Computed values

r2SCAN+rVV10 predicts that Hf$_{26.7}$Al$_{8}$O$_{65.3}$ glass (remark: a learned potential made the glass) has an ε$_{∞}$ of 4.11 and a static permittivity ε$_{s}$ of 16.8.